First-principles data

C54 TiSi2(001) / 2.6 O atoms per nm² / bcc Mo(110) junction, bottom-to-top sequence, commensurate at 4:11 surface unit cells, largest strain 2%, close-packed rows of consecutive crystals misoriented by 13°, indexed with a < b < c; RPBE (remark: the same calculation in r2SCAN missed its lab check; an idealized interface); minimum work of separation: 1.71 J/m^2
bixbyite In2O3 in Ia-3, N on O's site next to Si on In's site, charge +3, C1 symmetry, local vibrational mode: the 4th highest of 6, mostly of atoms other than the defect's N and Si; r2SCAN meta-GGA (remark: its lab check passed, but had no case like this); change in harmonic vibrational frequency on ¹⁵N labelling of the ¹⁴N atom of the defect: -1.2 1/cm
amorphous In-Ga-Zn-O (In:Ga:Zn = 2:2:1), Zn atom (bonded to 4 O; 3.65 Å from the defect) at interstitial H (charge +1; as a hydroxyl; nearest metals In at 2.3 Å, In at 2.6 Å, In at 2.7 Å, In at 2.7 Å and Ga at 3.0 Å); HSE06 on r2SCAN geometries (remark: such values missed their lab check; a learned potential made the glass; includes a lasting rearrangement of the glass); ⁶⁷Zn C_Q: 29.4 MHz
the gas-phase reaction SnMe3(nPr) → SnHMe3 + propene; r2SCAN-D4//PBE0-D3(BJ) (remark: not checked against measurements); enthalpy of reaction at 298 K: 96.8 kJ/mol
low-density amorphous InGaZnO4 (4.75 g/cm³), O atom (of a hydroxyl; neighbours In at 2.23 Å (which has 5 O), In at 2.26 Å (5 O), Zn at 2.37 Å (4 O); H at 0.966 Å; 0.97 Å from the defect) at interstitial H (charge +1; as a hydroxyl; nearest metals In at 2.7 Å, In at 2.8 Å, Zn at 2.9 Å, In at 3.2 Å and In at 3.6 Å); r2SCAN meta-GGA (remark: not checked against measurements; a learned potential made the glass; includes a lasting rearrangement of the glass; without the cell's charged background, about 0.2 eV higher per unit of positive charge; with the core hole its sign may differ); initial-state contribution to the O 1s binding energy shift from the average over O atoms in the defect-free film: 1.27 eV; initial-state ΔBE(O 1s) vs. the same atom without the defect: 1.63 eV
atomic O adsorbed on diamond(100)-(2×1), with one H on each dimer atom, coverage 0.99 per nm², reacted: OH (with H from the surface, on C); ωB97M-V//r2SCAN+rVV10 (remark: not checked against measurements); energy of reactive adsorption from the gas phase, negative for exothermic adsorption: -4.53 eV; reactive adsorption energy (against half a free O2 molecule): -1.86 eV
CHCHCHCHCH adsorbed on Si-terminated C49-TiSi2(021) (axes a < c < b); rev-vdW-DF2; shortest C-Si distance (adsorbate C, surface Si): 1.87 Å; shortest C-Ti distance (adsorbate C, surface Ti): 2.37 Å; longest C–C bond in the adsorbed species: 1.42 Å
NMe3 adsorbed on a free monolayer of MoS2, intact molecule, surface coverage 0.72 nm^-2; HSE06-D3//r2SCAN+rVV10 (remark: not checked against measurements); ΔE_ads (negative means binding): -0.58 eV
acid dissociation [Sb(C2H4NO2)(OH)2(H2O)] ⇌ [Sb(C2H4NO2)(OH)3]⁻ + H⁺ in water, ligand, in any protonation state: glycinate; r2SCAN-D4/SMD//B3LYP-D4 with 12 explicit outer waters (remark: the same calculation in ωB97M-V/SMD missed its lab check; the method's mean absolute error on like measurements is 2.6 log units; a species may have a lower form); acid ionization constant (pK_a) at 25 °C: 5.9
the gas-phase dissociation AsF⁺ → As⁺ + F; ωB97M-V//ωB97X-D3(BJ) (remark: not checked against measurements; an atom's spin-orbit lowering may be too small); ΔE_diss(0 K): 4.61 eV
β-gallium oxide in C2/m, Zn replacing Ga (ZnGa), charge +1, spin 1, on the Ga site with 4 O at a mean 1.84 Å, about Cs symmetry, nucleus: Ga with 6 O at 1.92 to 2.06 Å, 2.04 Å from the atom with the most spin, mean of 2 alike; PBEsol on HSE06 geometries (remark: the isotropic part lacks core polarization); isotropic hyperfine parameter a(⁶⁹Ga): -22.0 MHz; Ga-69 dipolar hyperfine constant A_dip (A∥ = A_iso + 2A_dip): 0.14 MHz
Ag(111)-supported W4 cluster, most stable configuration found, no reaction with the surface; RPBE (remark: the same calculation in r2SCAN+rVV10 missed its lab check; rests on an intact structure that is metastable against reacting with the surface); ΔE for detaching one adatom to infinite separation on the surface: 3.47 eV